SrCdInGa2 in No. 119
functional: r2SCAN meta-GGA
occupation n_4d per Cd atom: 9.9
mean energy of the filled cadmium 4d states measured from the Fermi level: -9.38 eV
occupation n_5s per In atom: 1.1
mean energy of the filled indium 5s states measured from the Fermi level: -6.10 eV
occupation n_5p per In atom: 2.4
mean energy of the filled indium 5p states measured from the Fermi level: -3.44 eV

Au3Sb2Te2 in P-1
functional: r2SCAN+rVV10
occupation n_5s per Te atom: 1.9
mean energy of the filled tellurium 5s states measured from the Fermi level: -11.55 eV
occupation n_5p per Te atom: 4.3
mean energy of the filled tellurium 5p states measured from the Fermi level: -3.15 eV

Ni8Ir2Ge in No. 12
functional: r2SCAN meta-GGA
occupation n_4p per Ge atom: 3.2
mean energy of the filled germanium 4p states measured from the Fermi level: -4.92 eV

Ba3Ag3Zn8 in No. 71
functional: r2SCAN meta-GGA
occupation n_5p per Ba atom: 6.0
mean energy of the filled barium 5p states measured from the Fermi level: -14.18 eV
occupation n_4d per Ag atom: 9.9
mean energy of the filled silver 4d states measured from the Fermi level: -5.12 eV
occupation n_3d per Zn atom: 10
mean energy of the filled zinc 3d states measured from the Fermi level: -7.42 eV

Sr2Ir4GaGe3 in No. 115
functional: r2SCAN meta-GGA
occupation n_5d per Ir atom: 8.2
mean energy of the filled iridium 5d states measured from the Fermi level: -2.88 eV
occupation n_4s per Ga atom: 1.3
mean energy of the filled gallium 4s states measured from the Fermi level: -6.86 eV
occupation n_4p per Ga atom: 2.1
mean energy of the filled gallium 4p states measured from the Fermi level: -3.79 eV

Mo6Mn6P7 in No. 174
functional: r2SCAN meta-GGA
occupation n_4d per Mo atom: 5.5
mean energy of the filled molybdenum 4d states measured from the Fermi level: -3.03 eV
occupation n_3d per Mn atom: 5.7
mean energy of the filled manganese 3d states measured from the Fermi level: -3.04 eV
occupation n_3p per P atom: 3.7
mean energy of the filled phosphorus 3p states measured from the Fermi level: -5.07 eV

NaTlGeCl4 in No. 11
functional: r2SCAN+rVV10
occupation n_3p per Cl atom: 5.5
normalized first moment of the occupied Cl 3p projected density of states about the VBM: -2.06 eV

La2Ni4Al5 in No. 69
functional: r2SCAN meta-GGA
occupation n_5d per La atom: 2.4
mean energy of the filled lanthanum 5d states measured from the Fermi level: -2.25 eV
occupation n_4f per La atom: 0.2
mean energy of the filled lanthanum 4f states measured from the Fermi level: -1.64 eV
occupation n_3d per Ni atom: 8.9
mean energy of the filled nickel 3d states measured from the Fermi level: -1.85 eV

Nd5CuBi3 in No. 193
functional: r2SCAN+rVV10
occupation n_5d per Nd atom: 2.3
mean energy of the filled neodymium 5d states measured from the Fermi level: -1.78 eV
occupation n_3d per Cu atom: 9.7
mean energy of the filled copper 3d states measured from the Fermi level: -3.16 eV
occupation n_6s per Bi atom: 1.6
mean energy of the filled bismuth 6s states measured from the Fermi level: -11.02 eV

La4O3N in No. 65
functional: r2SCAN meta-GGA
occupation n_2p per N atom: 3.9
mean energy of the filled nitrogen 2p states measured from the Fermi level: -3.09 eV

YHfSbO6 in No. 163
functional: r2SCAN meta-GGA
occupation n_5p per Sb atom: 1.0
normalized first moment of the occupied Sb 5p projected density of states about the VBM: -4.16 eV
occupation n_2p per O atom: 5.0
normalized first moment of the occupied O 2p projected density of states about the VBM: -1.82 eV

Ba3Ag4In7 in C2/m
functional: r2SCAN meta-GGA
occupation n_5p per Ba atom: 6.0
mean energy of the filled barium 5p states measured from the Fermi level: -13.85 eV
occupation n_4d per Ag atom: 9.8
mean energy of the filled silver 4d states measured from the Fermi level: -5.04 eV
occupation n_5s per In atom: 1.4
mean energy of the filled indium 5s states measured from the Fermi level: -5.30 eV

LiPa2Pt3 in C2/m
functional: r2SCAN meta-GGA
occupation n_6d per Pa atom: 3.2
mean energy of the filled protactinium 6d states measured from the Fermi level: -3.35 eV
occupation n_5f per Pa atom: 1.6
mean energy of the filled protactinium 5f states measured from the Fermi level: -1.84 eV
occupation n_5d per Pt atom: 8.7
mean energy of the filled platinum 5d states measured from the Fermi level: -4.19 eV

C16H17NO2S in No. 4
functional: r2SCAN+rVV10
occupation n_2p per C atom: 2.9
normalized first moment of the occupied C 2p projected density of states about the VBM: -4.18 eV
occupation n_1s per H atom: 0.7
normalized first moment of the occupied H 1s projected density of states about the VBM: -5.18 eV
occupation n_2p per O atom: 4.8
normalized first moment of the occupied O 2p projected density of states about the VBM: -3.24 eV

Sc5ZnIn4 in P4/mmm
functional: r2SCAN meta-GGA
occupation n_3d per Sc atom: 2.0
mean energy of the filled scandium 3d states measured from the Fermi level: -1.58 eV
occupation n_3d per Zn atom: 9.9
mean energy of the filled zinc 3d states measured from the Fermi level: -7.49 eV
occupation n_5s per In atom: 1.2
mean energy of the filled indium 5s states measured from the Fermi level: -6.02 eV

Ge5As2Te8 in No. 12
functional: r2SCAN+rVV10
occupation n_4s per Ge atom: 1.8
mean energy of the filled germanium 4s states measured from the Fermi level: -7.61 eV
occupation n_4p per Ge atom: 2.3
mean energy of the filled germanium 4p states measured from the Fermi level: -4.03 eV
occupation n_4s per As atom: 1.9
mean energy of the filled arsenic 4s states measured from the Fermi level: -10.88 eV